Simulation summary

- Cu2SnSiP4 (I-4): PET-OMat-S (machine-learned potential) lowest ω$_{opt}$(Γ) (< 0 if imaginary) 91.45 cm⁻¹